Simulation summary

We ran r²SCAN+rVV10//rev-vdW-DF2 on CCHCHCHCHC adsorbed on the Pt (111) facet (remark: the same calculation in rev-vdW-DF2 missed its lab check) and found that its energy of formation from CH4(g) and H2(g) is 6.64 eV.
We ran rev-vdW-DF2 on atomic H adsorbed on Si-terminated tetragonal MoSi2(112) precovered with 7.3 O per nm² (1.24 nm² cell) (remark: this method missed its lab check on clean surfaces; the surface itself rearranges; the layer rearranges into a lower form than its reference; may include a further rebuilding of the surface) and found that its E_f [reference species: H2(g)] is 0.10 eV and its ΔΔE_ads vs. clean surface (positive = weaker binding) is 0.62 eV.
When Ni(CH3CH(CH2)NC(CH3)NCH(CH3)CH3) adsorbed on Ni/Si-terminated NiSi(010) (axes b < a < c) is calculated with optB88-vdW//rev-vdW-DF2 (remark: the same calculation in rev-vdW-DF2 missed its lab check), the energy of formation from Ni(s), CH4(g), NH3(g) and H2(g) is 3.91 eV.
When SiCH3 on the Si/Ti-terminated C54 TiSi2(131) surface (a < b < c setting) is calculated with r²SCAN+rVV10//rev-vdW-DF2 (remark: the same calculation in rev-vdW-DF2 missed its lab check), the formation energy (gas-phase references: CH4, SiH4, H2) is -0.84 eV.
When Hf(cyclo[CCHCHCHCH])(N(CH3)2)3 adsorbed on Hf/N-terminated HfN(100) is calculated with RPBE//rev-vdW-DF2 (remark: the same calculation in rev-vdW-DF2 missed its lab check; an adsorbate's ring lies on the surface, and has nearly left its metal), the energy of formation from Hf(s), CH4(g), NH3(g) and H2(g) is 10.92 eV.
When interstitial H near the interface of amorphous Al2O3 on SnO(001) (0.4 Å into the amorphous Al2O3 from interface 1, bonded to 1 O at charge +1, bonded to 1 Sn at charge -1, Fermi level at the VBM of SnO, against H2 molecules) is calculated with HISS (remark: one site in one model; its depth differs with its charge; not checked against measurements), the E_f (q = -1) is 1.19 eV.
When Cl_i in a-Ga-Zn-O (Ga:Zn = 1:2) (averaged across sites, E_F at the CBM, relative to half the Cl2 energy) is calculated with DD-PBE0 (remark: a learned potential made the glass; not checked against measurements), the E_f (q = -1) is -2.19 eV.
When H on NiSi2(111), Si-terminated and precovered with 15.6 Si adatoms/nm² (1.15 nm² of surface per periodic cell) is calculated with RPBE//rev-vdW-DF2 (remark: the same calculation in rev-vdW-DF2 missed its lab check on clean surfaces), the E_f [reference species: H2(g)] is -0.06 eV and the ΔΔE_ads vs. clean surface (positive = weaker binding) is 0.16 eV.